DFT results

compound  symmetry  case  functional  remark  result
aqueous oxidation of the Si-Sb bond of SiH2(OH)-SbH2 (a cluster model of antimony-doped silicon) by peracetic acid  -  1 M etchant, 3 extra explicit solvent waters, competing path to the lowest found, oxidation in multiple steps  r2SCAN-D4/SMD//B3LYP-D4  this method missed its lab check  ΔG‡ at 25 °C (maximum rise in G from the reactants or any prior minimum) 88.8 kJ/mol
bixbyite In2O3  Ia-3, #206  nitrogen–titanium defect pair (N_O–Ti_In), charge +3, spin 1/2, on the In site with 6 O at a mean 2.19 Å, about C1 symmetry, nucleus: N with 1 O at 1.34 Å, 1 Ti at 1.97 Å and 1 In at 2.52 Å, part of the defect and with the most spin  r2SCAN on HSE06 geometries  -  e²Qq/h (¹⁴N) -5.51 MHz; ∫(ρ↑ − ρ↓) dV over the atom's Voronoi cell 0.632 electrons
Cu  Fm-3m, #225  periodically ordered alloy containing 1 As_Cu per 16 Cu lattice sites, neutral Cu15As cell with Im-3m symmetry, [110] tension, lateral contraction and shears free to relax  RPBE  not checked against measurements; earlier instabilities weren't tested  ideal tensile strength σ_ideal at the first Cauchy stress maximum 3.90 GPa; engineering strain corresponding to the ideal tensile strength 7.5 %; change in ideal tensile strength relative to the pure host -11.9 %
the reactant complex of the gas-phase oxidative addition Rh(hfac)(CO) + N2H4 → Rh(hfac)(NH2)2(CO)  -  singlet; hfac: hexafluoroacetylacetonate  PBE0-D3(BJ)//ωB97X-D3(BJ)  not checked against measurements  enthalpy at 298 K with respect to the infinitely separated reactants -185.4 kJ/mol